PBEsol+DMFT run on Cu2Ag2Co [I4/mmm, no. 139], +1% biaxial strain parallel to (001) finished: calculated bandgap = 0.0 eV
HSE06+D3(BJ) run on CdGeTeO6 [P-31m, no. 162], -0.5% biaxial strain parallel to (0001) finished: calculated bandgap = 0.0 eV